{"compound": "Ba3(BO3)P", "space_group": "R3m", "method": "r2SCAN+rVV10", "calculated density [g/cc]": 4.69, "decomposition energy (negative if stable) [meV/atom]": 59, "atomization energy per atom [eV per atom]": 5.62}
{"compound": "Na2GeTeO6", "space_group": "P2_1/c", "method": "r²SCAN", "calculated density [g/cc]": 5.50, "decomposition energy (negative if stable) [meV/atom]": 112, "atomization energy per atom [eV per atom]": 4.11}
{"compound": "LiThCu2P2", "space_group": "P-3m1", "method": "r²SCAN", "calculated density [g/cc]": 7.34, "atomization energy per atom [eV per atom]": 4.51, "N(EF) [per eV per atom]": 0.336}
{"compound": "quaternary Heusler MnCoNiAl", "method": "r²SCAN", "calculated density [g/cc]": 7.04, "decomposition energy (negative if stable) [meV/atom]": -69, "atomization energy per atom [eV per atom]": 4.55, "N(EF) [per eV per atom]": 0.20}
{"compound": "RaTiO3", "space_group": "P6_3mc", "method": "r²SCAN", "calculated density [g/cc]": 6.79, "decomposition energy (negative if stable) [meV/atom]": 84, "atomization energy per atom [eV per atom]": 6.14}
{"compound": "LiRhTl2", "space_group": "P4/mmm", "method": "r²SCAN", "calculated density [g/cc]": 11.49, "decomposition energy (negative if stable) [meV/atom]": 62, "atomization energy per atom [eV per atom]": 2.89, "N(EF) [per eV per atom]": 0.50}
{"compound": "AlCr2WO8", "space_group": "Imm2", "method": "PBE+U", "calculated density [g/cc]": 5.99}
{"compound": "Li3In2AlSn3", "space_group": "P3m1", "method": "r²SCAN", "calculated density [g/cc]": 4.85, "decomposition energy (negative if stable) [meV/atom]": 7, "atomization energy per atom [eV per atom]": 2.82}
{"compound": "Ba2ThHfO6", "space_group": "R-3", "method": "r²SCAN", "calculated density [g/cc]": 7.90, "decomposition energy (negative if stable) [meV/atom]": 38, "atomization energy per atom [eV per atom]": 6.96}
{"compound": "YHfSbO6", "space_group": "P-1", "method": "r²SCAN", "calculated density [g/cc]": 7.33, "atomization energy per atom [eV per atom]": 6.36}
{"compound": "ilmenite nickel titanium oxide", "space_group": "R-3", "method": "r²SCAN", "calculated density [g/cc]": 5.13, "decomposition energy (negative if stable) [meV/atom]": -7, "atomization energy per atom [eV per atom]": 6.05, "experimental value": "density = 5.08 g/cm³"}
{"compound": "Cs8Te3", "space_group": "Pm-3m", "method": "PBE", "calculated density [g/cc]": 3.17, "atomization energy per atom [eV per atom]": 1.99}
{"compound": "LiRhTiO4", "space_group": "Imma", "method": "r²SCAN", "calculated density [g/cc]": 4.98, "decomposition energy (negative if stable) [meV/atom]": -3, "atomization energy per atom [eV per atom]": 5.55, "experimental value": "LiRhTiO4 (spinel, Fd-3m): density = 4.94 g/cm³ (X-ray)"}
{"compound": "Hf2Nb3C3Te4", "space_group": "P3m1", "method": "PBE", "calculated density [g/cc]": 7.85, "decomposition energy (negative if stable) [meV/atom]": 55, "atomization energy per atom [eV per atom]": 6.23, "N(EF) [per eV per atom]": 0.24}
{"compound": "CsPuO4", "space_group": "Pmmm", "method": "r²SCAN", "calculated density [g/cc]": 6.15, "decomposition energy (negative if stable) [meV/atom]": 42, "atomization energy per atom [eV per atom]": 4.90, "N(EF) [per eV per atom]": 0.19}
{"compound": "BaGaSn", "space_group": "P6_3/mmc", "method": "r²SCAN", "calculated density [g/cc]": 5.65, "decomposition energy (negative if stable) [meV/atom]": -6, "atomization energy per atom [eV per atom]": 3.39, "N(EF) [per eV per atom]": 0.44}